Computed values

* monoclinic Ta2N2PCl in No. 7, (010) plane strained biaxially by +2%: GGA-PBE a-axis lattice constant 6.131 Å, cell parameter along the b axis 5.276 Å, cell length c 5.675 Å, density ρ 8.444 g/cm³, nearest-neighbor distance averaged over all atoms 2.231 Å, min. P–1NN distance 2.543 Å
* rhombohedral Y2NP in No. 166, -1.6% [1-100] uniaxial strain: GGA-PBEsol a-axis lattice constant 3.613 Å, cell length c 18.58 Å, density ρ 5.227 g/cm³, nearest-neighbor distance averaged over all atoms 2.530 Å, min. Y–1NN distance 2.462 Å, maximum first-shell bond length around yttrium 2.732 Å